Computed values

- Bi16Ge16IrTe47 [Cm]: r2SCAN+rVV10 mass per unit volume 6.69 g cm⁻³, formation energy with respect to competing phases 46 meV per atom, cohesive energy per atom 3.04 eV atom⁻¹, DOS at E_F 0.15 per eV per atom
- fcc yttrium, without spin polarization: DFT (r2SCAN) mass per unit volume 4.45 g cm⁻³, cohesive energy per atom 4.03 eV atom⁻¹, DOS at E_F 1.645 per eV per atom; vs observed: Y (P63/mmc): cohesive energy = 4.402 eV per atom (heat of sublimation at 298 K); Y (α, hcp, P63/mmc): density = 4.469 g/cm³
- Mg8Hg3RhS12 [P1]: DFT (r2SCAN) mass per unit volume 3.81 g cm⁻³, formation energy with respect to competing phases 117 meV per atom, cohesive energy per atom 3.45 eV atom⁻¹
- BiSnK₂ [Pbcm]: r2SCAN+rVV10 mass per unit volume 4.63 g cm⁻³, formation energy with respect to competing phases -26 meV per atom, cohesive energy per atom 2.42 eV atom⁻¹, DOS at E_F 0.17 per eV per atom
- ZrHfC [Imma]: DFT (r2SCAN) mass per unit volume 9.20 g cm⁻³, formation energy with respect to competing phases 11 meV per atom, cohesive energy per atom 7.31 eV atom⁻¹, DOS at E_F 0.31 per eV per atom
- W7Mo24Zn [Fm-3m]: DFT (r2SCAN) mass per unit volume 12.12 g cm⁻³, formation energy with respect to competing phases 22 meV per atom, cohesive energy per atom 6.00 eV atom⁻¹, DOS at E_F 0.49 per eV per atom
- ZnCdSi₂As₄ [I-4]: r2SCAN+rVV10 mass per unit volume 4.93 g cm⁻³, formation energy with respect to competing phases 11 meV per atom, cohesive energy per atom 3.33 eV atom⁻¹
- Fe₄CeNaAs₄ [Cmmm]: DFT (r2SCAN) mass per unit volume 6.07 g cm⁻³, formation energy with respect to competing phases 21 meV per atom, cohesive energy per atom 4.02 eV atom⁻¹, DOS at E_F 0.14 per eV per atom
- La₂PbS₄ [I-42d]: r2SCAN+rVV10 mass per unit volume 6.03 g cm⁻³, formation energy with respect to competing phases 4 meV per atom, cohesive energy per atom 5.39 eV atom⁻¹
- Sc2MoO6 [P42/mnm]: DFT (r2SCAN) mass per unit volume 4.45 g cm⁻³, formation energy with respect to competing phases 50 meV per atom, cohesive energy per atom 6.47 eV atom⁻¹
- Bi₃Ni₂ [C2/m]: DFT (r2SCAN) mass per unit volume 11.32 g cm⁻³, formation energy with respect to competing phases 87 meV per atom, cohesive energy per atom 3.14 eV atom⁻¹, DOS at E_F 0.52 per eV per atom
- Mg3In2Se6 [R-3m]: r2SCAN+rVV10 mass per unit volume 4.77 g cm⁻³, formation energy with respect to competing phases 14 meV per atom, cohesive energy per atom 3.56 eV atom⁻¹
- Co₂Fe₂Ge [R-3m]: DFT (r2SCAN) mass per unit volume 8.63 g cm⁻³, formation energy with respect to competing phases 55 meV per atom, cohesive energy per atom 4.65 eV atom⁻¹, DOS at E_F 0.44 per eV per atom
- ZnCu₂GeTe₂S₂ [P1], without spin polarization: r2SCAN+rVV10 mass per unit volume 5.46 g cm⁻³, cohesive energy per atom 3.50 eV atom⁻¹
- Ta₅Ge₃B [P6₃/mcm]: r2SCAN+rVV10 mass per unit volume 13.92 g cm⁻³, formation energy with respect to competing phases 9 meV per atom, cohesive energy per atom 7.21 eV atom⁻¹, DOS at E_F 0.42 per eV per atom
- Cu2ZnSiSe2S2 [Pc]: DFT (r2SCAN) mass per unit volume 4.72 g cm⁻³, formation energy with respect to competing phases 4 meV per atom, cohesive energy per atom 3.69 eV atom⁻¹